Within r2SCAN, the Pd3As(110) surface (I-4) is found to have a ΔE_ads of undissociated H2 at the r²SCAN level of -0.20 eV.